formula, system, theory, (4+/2-) level relative to the valence band maximum [eV], (4+/2-) level's depth below the conduction band minimum [eV]
tetragonal PbTiO3, "carbon substituting for oxygen, 2c site, 2-fold coordinated by titanium, average site–Ti distance 1.97 Å", DD-RSH-CAM, 2.16, 1.72